Calculated properties

crystal & case & theory & remark & number of spin-up minus spin-down electrons with the atoms 1.1 Å apart & number of spin-up minus spin-down electrons with the atoms 1.2 Å apart \\
\hline
isolated system of one neutral cobalt atom and one neutral niobium atom & lowest electronic state found, spin-unrestricted & scalar-relativistic PBE0 & unlike r2SCAN's & 2 & 2 \\